Within PBEsol, WN2 [P-6m2] (+2% uniaxial strain along [1-100]) is found to have a lattice constant a of 2.936 Å, a c-axis lattice parameter of 3.877 Å, a density ρ of 12.31 g/cm^3, a mean nearest-neighbour (NN) spacing of 1.635 Å, a shortest N nearest-neighbour distance of 1.412 Å and a longest N bond length in the first coordination shell of 1.412 Å. Measurements on unstrained WN2 (hexagonal) find a density of 7700 kg/m³. Within PBE, Hf3Al3C5 [P6_3/mmc] (at 6 GPa) is found to have a lattice constant a of 3.300 Å, a c-axis lattice parameter of 27.18 Å, a density ρ of 8.763 g/cm^3, a mean nearest-neighbour (NN) spacing of 2.115 Å, a shortest C nearest-neighbour distance of 1.905 Å and a longest C bond length in the first coordination shell of 2.334 Å. Within PBEsol, Pb2O3 [Cmcm] is found to have a lattice constant a of 3.351 Å, a length of lattice vector b of 11.08 Å, a c-axis lattice parameter of 8.158 Å, a density ρ of 10.14 g/cm^3, a mean nearest-neighbour (NN) spacing of 2.246 Å and a shortest Pb nearest-neighbour distance of 2.210 Å. Measurements on Pb2O3 (monoclinic, P21/c) find a density of 10.05 g/cm³. Within PBE+D3(BJ), ordered VSnS3.5Se0.5 [P3m1] (+2% uniaxial strain along [11-20]) is found to have a lattice constant a of 3.500 Å, a c-axis lattice parameter of 22.38 Å, a density ρ of 4.439 g/cm^3, a mean nearest-neighbour (NN) spacing of 2.468 Å, a shortest Sn nearest-neighbour distance of 2.532 Å and a longest Sn bond length in the first coordination shell of 2.552 Å. Nb2WVO8 [Pmmm] was studied in PBEsol, where its lattice constant a equals 2.880 Å, its length of lattice vector b equals 6.770 Å, its c-axis lattice parameter equals 6.861 Å, its density ρ equals 6.809 g/cm^3 and its mean nearest-neighbour (NN) spacing equals 1.985 Å. CdHgTe2 [P3m1] was studied in PBEsol, where its lattice constant a equals 4.586 Å, its c-axis lattice parameter equals 7.516 Å, its density ρ equals 6.892 g/cm^3, its mean nearest-neighbour (NN) spacing equals 2.809 Å, its shortest Hg nearest-neighbour distance equals 2.816 Å and its longest Hg bond length in the first coordination shell equals 2.823 Å. Ba2VNbO6 [P4/mmm] (+1.5% uniaxial strain along [001]) was studied in PBEsol, where its lattice constant a equals 4.005 Å, its c-axis lattice parameter equals 8.148 Å, its density ρ equals 6.536 g/cm^3, its mean nearest-neighbour (NN) spacing equals 2.157 Å, its shortest V nearest-neighbour distance equals 2.003 Å and its longest V bond length in the first coordination shell equals 2.067 Å. Nb2O5 [Cmmm] (+1% uniaxial strain along [001]) was studied in PBEsol, where its lattice constant a equals 3.823 Å, its length of lattice vector b equals 13.03 Å, its c-axis lattice parameter equals 3.892 Å, its density ρ equals 4.552 g/cm^3, its mean nearest-neighbour (NN) spacing equals 1.935 Å and its shortest Nb nearest-neighbour distance equals 1.897 Å. When unstrained Nb2O5 (phase not stated) is measured, the density is 4.7 g/cm³.